Computed values

At the DFT (r2SCAN) level, Sr substituting for Y (15-fold site) in Y5Si3 in P63/mcm (1 in 20) shows a ΔE$_{sub}$ of 1.08 eV.
According to DFT (PBEsol), the monoclinic BiScO$_3$ (0 0 1) surface in P2$_1$/c, no. 14 (15.0 Å film) has an E$_{vac}$ − E$_{CBM}$ of 2.69 eV.